Computed values

crystal, system, theory, remark, "E_a,app along the proposed path (gas-phase reactant as reference) [eV]"
"RuF5* dissociation to RuF4* + F* on the Ru/Si termination of CsCl-type RuSi(110), F-precovered at 10.3 nm⁻²", slab area 0.97 × 10⁻¹⁴ cm² per cell, r2SCAN+rVV10//rev-vdW-DF2, "the same calculation in rev-vdW-DF2 missed its lab check on clean surfaces' barriers; the layer has a lower arrangement that the search missed; the surface itself rearranges; counts from the reactant's rearranged layer; the top may be too high, as its layer is in a higher form than the reactant's; the search may have missed a lower arrangement of the layer; may include a further rebuilding of the surface; the layer is metastable; any barrier to entering the layer is left out; no saddle was found on the path", -4.64
BH3* → BH2* + H* on Ir(211) precovered with 3.7 B/nm², slab area 1.09 × 10⁻¹⁴ cm² per cell, RPBE//rev-vdW-DF2, no saddle was found on the path; the top lies below the separated reactants or products, -2.40
reaction Co(CO)4* → Co(CO)3* + CO* on the Co/Si termination of CoSi(100) precovered by CH3 at 5.1 per nm², slab area 1.17 × 10⁻¹⁴ cm² per cell, rev-vdW-DF2, "this method missed its lab check on clean surfaces' barriers; the barrier may be too low, as DFT didn't follow the whole path; no saddle was found on the path", -2.23
the reaction Al(C2H5)3* → Al(C2H5)2* + C2H5* on Al-terminated θ-CuAl2(001) precovered with 1.1 iPr-amd per nm², "1.83 nm² cell, iPr-amd: N,N'-diisopropylacetamidinate", RPBE//rev-vdW-DF2, no saddle was found on the path, 0.75
reaction Ru(Me-amd)2(CO)2* → Ru(Me-amd)2(CO)* + CO* on Ru(10-15) precovered with 5.9 Si per nm², "1.69 nm² cell, Me-amd: N,N'-dimethylacetamidinate", optB88-vdW//rev-vdW-DF2, "the same calculation in rev-vdW-DF2 missed its lab check on clean surfaces' barriers; no saddle, as the path falls straight to the products", -2.64
reaction AlH3(N(CH3)3)* → AlH2(N(CH3)3)* + H* on Al-terminated Al3Ta(110) precovered with 17.9 Ta per nm², slab area 1.4 × 10⁻¹⁴ cm² per cell, r2SCAN+rVV10//rev-vdW-DF2, "the same calculation in rev-vdW-DF2 missed its lab check on clean surfaces' barriers; no saddle, as the path falls straight to the products", -4.64
reaction AlH(CH3)2* → Al(CH3)2* + H* on Al-terminated γ-TiAl(110) precovered with 3.7 CH3CH(CH3)O per nm², slab area 1.37 × 10⁻¹⁴ cm² per cell, RPBE//rev-vdW-DF2, "the layer rearranges into a higher form than its reference, and a lower one may exist; the search may have missed a lower arrangement of the layer; the barrier may be far too high, as the top wasn't joined to the reactant; any barrier to entering the layer is left out; no saddle, as the path falls straight to the products; further bonds break past the saddle", 0.61
elementary step MoI4* → MoI3* + I* on β-Mo2N(001) (Mo/N termination), -, rev-vdW-DF2, "this method missed its lab check; the program warned about an electronic state; it probably has a faster way to split; no saddle, as the path falls straight to the products; a reactant or product has no intact minimum; further bonds break past the saddle", -6.41
"MoF6* → MoF5* + F* on Mo-precovered, Si-terminated Mo3Si(110) (17.7 Mo/nm²)", slab area 1.35 × 10⁻¹⁴ cm² per cell, r2SCAN+rVV10//rev-vdW-DF2, "the same calculation in rev-vdW-DF2 missed its lab check on clean surfaces' barriers; no saddle, as the path falls straight to the products", -6.47
Al(CH3)2Cl* dissociation to Al(CH3)2* and Cl* on the Al/Ir-terminated IrAl(110) surface at a preadsorbed PF3 coverage of 2.9 nm⁻², slab area 1.02 × 10⁻¹⁴ cm² per cell, RPBE//rev-vdW-DF2, no saddle was found on the path, 0.33
the reaction SiH3N(CH3)2* → SiH2N(CH3)2* + H* on Si-terminated TaSi2(10-12) precovered with 3.9 N(CH3)2 per nm², 1.53 nm² cell, RPBE//rev-vdW-DF2, "the layer rearranges into a higher form than its reference, and a lower one may exist; any barrier to entering the layer is left out; no saddle, as the path falls straight to the products", 1.36
reaction SiH2I2* → SiH2I* + I* on Si-terminated C54-TiSi2(111) precovered with 3.9 (Cp) per nm², slab area 1.82 × 10⁻¹⁴ cm² per cell, rev-vdW-DF2, "this method missed its lab check on clean surfaces' barriers; the layer has a lower arrangement that the search missed; the barrier may be far too high, as the top wasn't joined to the reactant; any barrier to entering the layer is left out; no saddle, as the path falls straight to the products", 0.31